Calculated properties

Within r²SCAN, cubic LaNiSb (F-43m) is found to have a c_v at 298 K of 0.228 J g⁻¹ K⁻¹.